Formula; Symmetry; Functional; Strongest infrared line [cm-1]; Strongest infrared line's intensity [km/mol]; Total infrared intensity [km/mol]; Highest polar longitudinal frequency [cm-1]
LaAu5S4; P-1; DFT (r2SCAN); 331; 581; 2078; 355